First-principles data

Formula	Space group	Case	Functional	Remark	Result
orthorhombic NiGe	Pnma	(010) surface, 5.1 Å film	LDA	-	density of states within about 0.4 eV of the Fermi level 0.531 states/eV per atom
Tl6Sb5Bi	P-4m2	Pb substituting for Tl (site 2 of 3), 1 in 12	r2SCAN	-	density of states within about 0.4 eV of the Fermi level 0.205 states/eV per atom
cubic Hf4CN3	Pm-3m	neutral missing C atom, 32-atom supercell	r2SCAN	-	density of states within about 0.4 eV of the Fermi level 0.310 states/eV per atom
orthorhombic NbN	Amm2	substitutional Ta impurity at the Nb site, -1.2% equibiaxial strain parallel to (10-10), Ta doping level 6.25%	WC	-	density of states within about 0.4 eV of the Fermi level 0.131 states/eV per atom
Ti2TaNbC4	P2/m	-	AM05	-	density of states within about 0.4 eV of the Fermi level 0.320 states/eV per atom
hexagonal TaP	P63/mmc	-	PBE	-	density of states within about 0.4 eV of the Fermi level 0.335 states/eV per atom
orthorhombic MoW3Si8	Pmmm	substitutional Ge impurity at the Si site (next to 1 Mo, 5 Si and 4 W), sublattice concentration 1/16	PBE	-	density of states within about 0.4 eV of the Fermi level 0.148 states/eV per atom
hexagonal VWS2Se2	P-6m2	neutral missing Se atom, 24-atom supercell	PBE+D3(BJ)	doubtful: the average over energy may be far from the value at the Fermi level itself, and can even change the other way	density of states within about 0.4 eV of the Fermi level 0.400 states/eV per atom
trigonal TiZrVN3	P3m1	substitutional C impurity at the N site (next to 3 Ti and 3 V), sublattice concentration 1/12	PBEsol	-	density of states within about 0.4 eV of the Fermi level 0.451 states/eV per atom
tetragonal Al5CuMoW	P4/mmm	neutral Cu-on-Al antisite (next to 8 Al and 4 W), 32-atom supercell	PBE	doubtful	density of states within about 0.4 eV of the Fermi level 0.265 states/eV per atom
trigonal PtHfSe4	P-3m1	-	LDA+SOC	-	density of states within about 0.4 eV of the Fermi level 0.173 states/eV per atom
trigonal NbTaVC3	P3m1	neutral Ta-on-Nb antisite, 24-atom supercell	MS2	-	density of states within about 0.4 eV of the Fermi level 0.383 states/eV per atom
monoclinic WTi2HfSi8	Pm	neutral missing Si atom (site 3 of 8), 24-atom supercell	LDA	-	density of states within about 0.4 eV of the Fermi level 0.316 states/eV per atom
W4As4I3Br	Pm	-	r2SCAN	-	density of states within about 0.4 eV of the Fermi level 0.427 states/eV per atom
rhombohedral Ga4AsSb3	R3m	-	PBE+D3(BJ)	-	density of states within about 0.4 eV of the Fermi level 0.049 states/eV per atom
orthorhombic Mo7Ti	Cmmm	-	r2SCAN	-	density of states within about 0.4 eV of the Fermi level 0.521 states/eV per atom
Ti8Si7Ge	C2/m	-	r2SCAN+rVV10	-	density of states within about 0.4 eV of the Fermi level 0.537 states/eV per atom
rhombohedral W2TiB6	R-3m	neutral H in an interstitial position, 36-atom supercell	r2SCAN	-	density of states within about 0.4 eV of the Fermi level 0.353 states/eV per atom
orthorhombic CoTe2	Pnnm	-	RPBE	-	density of states within about 0.4 eV of the Fermi level 0.745 states/eV per atom
orthorhombic CoVSi	Pnma	-	PBE	-	density of states within about 0.4 eV of the Fermi level 0.802 states/eV per atom
dhcp Al	P63/mmc	neutral interstitial Al, 48-atom supercell	LDA	doubtful	density of states within about 0.4 eV of the Fermi level 0.438 states/eV per atom
cubic Ni7Cu	Fm-3m	substitutional Al impurity at the Ni site (next to 12 Ni), sublattice concentration 1/28	PBEsol	-	density of states within about 0.4 eV of the Fermi level 1.395 states/eV per atom; spin polarisation near the Fermi level -48.58 %; largest spin moment on one atom 0.518 μB
rhombohedral Al3Ba3SiGe2	R32	-	r2SCAN+rVV10	-	density of states within about 0.4 eV of the Fermi level 0.485 states/eV per atom
TaW2N3	P-6m2	F substituting for N (next to 6 W), 1 in 12	rVV10	-	density of states within about 0.4 eV of the Fermi level 0.377 states/eV per atom
tetragonal Al2Th3	P4/mbm	-	AM05	doubtful: the cell's symmetry or starting geometry may have kept it from a lower structure	density of states within about 0.4 eV of the Fermi level 1.127 states/eV per atom
hexagonal Ga3Pd2La	P6/mmm	neutral Ga-on-Pd antisite, 36-atom supercell	PBEsol	-	density of states within about 0.4 eV of the Fermi level 0.380 states/eV per atom
monoclinic Ni2CoIrSi4	Pm	-	PBE	-	density of states within about 0.4 eV of the Fermi level 0.340 states/eV per atom
monoclinic NbSSe	Pm	neutral H in an interstitial position, 36-atom supercell	GFN1-xTB (tight binding)	-	density of states within about 0.4 eV of the Fermi level 0.891 states/eV per atom
Cu	Fm-3m	Pb substituting for Cu, 1 in 27	LDA	-	density of states within about 0.4 eV of the Fermi level 0.297 states/eV per atom
monoclinic Sn2InAu2Ag3	Pm	substitutional Pd impurity at the Ag site (12-fold site), with 16.7% palladium	PBE	doubtful	density of states within about 0.4 eV of the Fermi level 0.309 states/eV per atom
trigonal Al2TaTi5C4	P3m1	substitutional Zn impurity at the Al site (next to 6 Al, 3 Ta and 3 Ti), with 25% zinc	PW91	-	density of states within about 0.4 eV of the Fermi level 0.349 states/eV per atom
NiCuAl2	P4/mmm	-	LDA	-	density of states within about 0.4 eV of the Fermi level 0.233 states/eV per atom